DFT results

monolayer HfSe2 on NbSe2 by r2SCAN+rVV10 -> unrelaxed work of separation W<sub>sep</sub> 0.265 J/m2, vertical separation d<sub>z</sub> at the interface 3.379 angstrom, work function Φ of the contact 5.788 eV, vacuum level with the sheet relative to that without it -0.136 eV
P-421c Pd4S(100) on P-4m2 AlGaAs2(112) [zincblende (110)] by r2SCAN+rVV10 (remark: this method failed a lab check: work of separation) -> separation work 2.43 J/m2
cubic HoTl(100)/tetragonal Cu<sub>2</sub>ZnGeTe<sub>4</sub>(001) Schottky contact by r2SCAN+rVV10 with HSE06 band edges (remark: this method failed a lab check: a barrier's change between two metals on one substrate; 4f levels left out) -> Schottky barrier to the conduction band -0.06 eV, Schottky barrier to the valence band 0.45 eV
Nb3Au on CdS(0001) by r2SCAN with HSE06 band edges (remark: this method failed its lab check) -> Schottky barrier to the conduction band 0.08 eV, Schottky barrier to the valence band 2.08 eV
F interstitial at the interface between GaP and the Si(001) substrate, incorporated dose: 1.69x10^14 at/cm2 by HSE06 -> relative energy of an interstitial in bulk silicon (main interface site as zero) 0.35 eV, energy difference, interfacial interstitial minus principal interface site 0.00 eV, energy of an interstitial in bulk GaP relative to the main interface site 0.66 eV
orthorhombic GeAsSe(001) on top of cubic Dy<sub>2</sub>O<sub>3</sub>(110) by r2SCAN+rVV10 with HSE06 band edges (remark: 4f levels left out) -> hole barrier from GeAsSe into Dy<sub>2</sub>O<sub>3</sub> 0.85 eV, electron barrier from Dy<sub>2</sub>O<sub>3</sub> into GeAsSe -2.36 eV
tetragonal Ba<sub>2</sub>ZrS<sub>4</sub>(001) on top of trigonal InSiTe<sub>3</sub>(0001) by r2SCAN+rVV10 with HSE06 band edges -> hole barrier from Ba<sub>2</sub>ZrS<sub>4</sub> into InSiTe<sub>3</sub> 0.02 eV, electron barrier from InSiTe<sub>3</sub> into Ba<sub>2</sub>ZrS<sub>4</sub> 0.51 eV
ZrGa/ZnO(000-1) Schottky contact by r2SCAN with HSE06 band edges (remark: this method failed its lab check) -> Schottky barrier to the conduction band -0.37 eV, Schottky barrier to the valence band 2.87 eV
rhombohedral AlF<sub>3</sub>(01-12) covered by cubic Cu(110) by r2SCAN+rVV10 (remark: this method failed a lab check: work of separation) -> separation work 0.42 J/m2
rhombohedral ZnSnF<sub>6</sub>(01-12) covered by tetragonal TaP(001) by r2SCAN+rVV10 -> shortest film–substrate distance 1.91 angstrom, interface dipole Δ -1.91 eV
rhombohedral Sb<sub>2</sub>Te<sub>2</sub>Se(0001) covered by tetragonal In(101) by r2SCAN+rVV10 -> shortest film–substrate distance 3.21 angstrom, interface dipole Δ -0.26 eV
P-421c Pd4S(001) on R-3c Ga2O3(01-12) by r2SCAN+rVV10 (remark: this method failed a lab check: work of separation) -> separation work 1.85 J/m2